Crystal	Space group	Functional	E_f [eV atom⁻¹]
Zr-Mn-Zn compound Zr2MnZn3	R-3m, no. 166	DFT (r2SCAN)	-0.33